Simulation summary

DFT (r2SCAN) predicts that the coincidence interface of Ir(111) with β-Si3N4(0001) (periodic interface cell with 25:3 surface cells, 30° between the lattices, Si₃N₄ strain 3.2% × 3.2%) (remark: not checked against measurements; an idealized interface) has a work of cleaving inside the Ir, leaving its interfacial layer attached of 4.24 J/m².